First-principles data

Crystal; System; Method; Remark; Result
α-alumina; C_O center, charge -2, atom: C with 5 Al at 1.88 to 2.00 Å, part of the defect; PBEsol ΔSCF on r2SCAN geometries; "such values missed their lab check; less sure, as charge may have moved towards the hole"; ΔEB(C 1s) relative to C_Al (q = +1) -11.97 eV
dried amorphous SiO₂ surface with strained, exposed Si and a free OH density of 1.4 nm⁻²; "C atom (bonded to 2 H and 2 C; C-C 1.51 to 1.53 Å) of intact adsorbed BuOH, adsorbate coverage of 0.69 per nm²"; r2SCAN ΔSCF on r2SCAN+rVV10 geometries; "not checked against measurements; one small patch, and a learned potential made the glass; the surface is metastable, as it has a lower form"; "core-level C 1s binding-energy shift (relative to C bonded to 2 H and 2 C in gaseous BuOH, 1.51 and 1.52 Å from its heavy neighbours) 1.00 eV; initial-state part of the C 1s shift (relative to C bonded to 2 H and 2 C in gaseous BuOH, 1.51 and 1.52 Å from its heavy neighbours) 1.70 eV; final-state (screening) part of the C 1s shift (relative to C bonded to 2 H and 2 C in gaseous BuOH, 1.51 and 1.52 Å from its heavy neighbours) -0.70 eV"
(2×2)-O_hcp/Ru(0001) at θ_O = 0.25; "C atom (bonded to 3 H and N; one of 8 alike) of intact adsorbed Hf(NMe2)4, adsorbate coverage of 0.99 per nm²"; RPBE ΔSCF on r2SCAN+rVV10 geometries; not checked against measurements; binding-energy shift ΔEB of the C 1s level from that of C bound to 3 H and N in gaseous Hf[N(CH3)2]4 after addition of the adsorbate-free surface's work function φ -0.89 eV
clean (100) surface of TiN; C atom (bonded to H and 2 N) of intact adsorbed imidazole, adsorbate coverage of 0.86 per nm²; r2SCAN ΔSCF on r2SCAN+rVV10 geometries; "not checked against measurements; the hole is probably overscreened in this small cell"; "core-level C 1s binding-energy shift (relative to C bonded to H and 2 N in gaseous imidazole, after adding the adsorbate-free surface's work function) -2.47 eV; final-state (screening) part of the C 1s shift (relative to C bonded to H and 2 N in gaseous imidazole, after adding the adsorbate-free surface's work function) -3.66 eV"